DFT results

Crystal, Symmetry, Case, Method, Remark, Result, lab value
Mg4S3Te, Pm, "Br substituting for Te (site 2 of 2), 1 in 4", PBE, doubtful: it includes the strain energy of another functional's geometry, substitution energy E_sub 0.52 eV, -
Ga2AlAs3, "P3m1, No. 156", "neutral antisite gallium on the arsenic sublattice (Ga_{As}) (next to 1 Al and 3 Ga), periodic cell with 54 atoms", LDA, doubtful, total magnetization of the cell 0.240 μB; maximum spin magnetic moment on a single atom 0.062 μB, -
CaSi, -, "thin (100)-oriented layer, with a thickness of about 11 Å", LDA, -, vacuum work function 3.66 eV, -
MnP(100), "Pnma, No. 62", 7.8 Å thick film, r2SCAN, doubtful: it includes the strain energy of another functional's geometry, surface energy γ 2.77 J/m², -
Zn2PI, -, "neutral Zn vacancy (3-fold site) in a sheet, 36-atom cell", PBE, -, calculated max. energy gap near EF 0.935 eV; calculated occupied-unoccupied gap 0.000 eV, -
Co, -, "(111) film, about 8 Å thick, with Ru for the outermost Co", PBEsol, -, magnetization M 0.53 μB/atom, -
spinel ZnGa2O4, Fd-3m, -, PBEsol, -, lattice parameter a 8.352 angstrom, a = 8.323 Å (spinel)
ordered In0.5Al0.5P0.5As0.5, "R3m, No. 160", "neutral arsenic self-interstitial (As_{i}), relative to the pure elements, supercell of 28 atoms", rSCAN, doubtful: it includes the strain energy of another functional's geometry, formation energy E_f 3.25 eV, -